We ran BEEF-vdW on a CuAg2SbSe4(100) slab (I-42m, No. 121) (11.5 Å thick film) and found that its density of states N(E) averaged over approximately EF ± 0.2 eV is 0.501 states/eV per atom. We ran GGA-PBEsol on an Ir dopant on a Zn site in zinc telluride (ZnTe) (P6_422, No. 181) (on 1 of 12 sublattice sites) (remark: doubtful) and found that its substitution energy is 1.80 eV. When uranium iridium germanide (UIr2Ge2) (P4/nmm, No. 129) is calculated with PET-OMat-S (machine-learned potential) (remark: not the ground state), the cell volume per atom is 18.0 Å^3/atom. When Sb substituting for Mg in MgB4 (Pnma) (25% Sb) is calculated with r²SCAN, the lattice constant a is 5.422 Å, the cell length b is 4.426 Å, the lattice parameter c is 7.762 Å, the mean dopant–neighbour distance over the 5 closest atoms is 2.533 Å and the volume change per atom is 4.827 %. When the (101) surface plane of cobalt thallium selenide (Co2TlSe2) (I4/mmm, No. 139) (3.6 Å thick film) is calculated with GGA-PBEsol (remark: doubtful), the magnetic moment is 0.23 μB/atom. We ran HSE on a Ga dopant on a Pd site in Pd3In7 intermetallic (Im-3m, No. 229) (on 1 of 12 sublattice sites) and found that its density of states N(E) averaged over approximately EF ± 0.4 eV is 0.191 states/eV per atom. We ran optB88-vdW on the (100) surface of LaFeSi2 (Cmcm) (10.3 Å film) and found that its density of states N(E) averaged over approximately EF ± 0.2 eV is 0.784 states/eV per atom, its spin polarisation in the vicinity of the Fermi level is -24.56 % and its maximum spin magnetic moment on a single atom is 1.791 Bohr magnetons. When a Pd dopant on a W site in tungsten germanide (WGe2) (I4/mmm, No. 139) (on 1 of 9 sublattice sites) is calculated with r²SCAN, the lattice constant a is 3.335 Å, the lattice parameter c is 8.204 Å, the mean dopant–neighbour distance over the 10 closest atoms is 2.745 Å and the volume change per atom is 0.948 %. We ran HSE on CsLaSTe (R3m, No. 160) and found that its cell volume per atom is 37.7 Å^3/atom. We ran HSE on the (110) surface of MgSc2Mn (P4/mmm) (4.5 Å film) (remark: doubtful) and found that its electron work function is 3.40 eV. We ran r²SCAN on the (11-20) surface plane of Au2Cu2Sn3Bi intermetallic (P3m1, No. 156) (4.3 Å thick film) and found that its nearest-neighbor distance averaged over all atoms is 2.594 Å, its film thickness measured between the outermost atomic centers is 2.576 Å and its shortest interatomic distance is 2.548 Å. We ran HLE16 on a sheet of MgGeF4 (P1, No. 1) (thickness of 2 layers) and found that its theoretical minimum direct band gap is 5.888 eV. We ran GGA-PBEsol on a neutral Sr antisite on the Ba site in Ba2SrAu6 intermetallic (P-31m, No. 162) (supercell size: 27 atoms, reference: pure elements) and found that its defect formation enthalpy ΔHf is 0.04 eV. When an alpha-ThCl4(100) slab (9.7 Å thick film) is calculated with HSE, the VBM depth below vacuum is 9.19 eV. When a (10-10) film of Mg3Y3Zn2Al intermetallic (approximately 13 Å thick, indexed in the ordered unit cell, with La on the outermost Y sites) is calculated with GGA-PBEsol, the theoretical bandgap is 0.00 eV. When the (010) surface of Si2CGe (Cm) (10.0 Å film) is calculated with HSE, the theoretical minimum direct band gap is 1.264 eV. When hafnium niobium chromium nitride (Hf2NbCr2N5) (R3m, No. 160) is calculated with r²SCAN, the lattice constant a is 3.099 Å and the lattice parameter c is 37.66 Å. We ran r²SCAN+SOC on Ge5Si2C9 (P1, No. 1) and found that its density of states N(E) averaged over approximately EF ± 0.4 eV is 0.154 states/eV per atom. When a Zn2BaAsSb(100) slab (P4/nmm, No. 129) (4.8 Å thick film) is calculated with DFT-LDA, the electron work function is 4.07 eV. When Pb substituting for Hf in HfGeO4 (C2/c) (1 in 4) is calculated with r²SCAN (remark: doubtful), the substitution energy is 9.31 eV. We ran GGA-PBEsol on thallium copper fluoride (TlCuF3) (I4/mcm, No. 140) and found that its density of states N(E) averaged over approximately EF ± 0.2 eV is 0.263 states/eV per atom, its C11 is 60.56 GPa, its C12 is 13.39 GPa, its C13 is 52.21 GPa, its C33 is 137.0 GPa and its C44 is 25.90 GPa. When the (100) surface of Ti3In (Pmmn) (11.8 Å film) is calculated with optB86b-vdW (remark: doubtful: it includes the strain energy of another functional's geometry), the surface energy is 1.87 J/m^2. When the (100) surface of ThCuPO (P4/nmm) (11.6 Å film) is calculated with r²SCAN, the electron work function is 3.21 eV. We ran r²SCAN+SOC on the (10-10) surface plane of strontium rhodium antimonide (Sr6RhSb2) (P-62m, No. 189) (7.5 Å thick film) and found that its electron work function is 2.54 eV.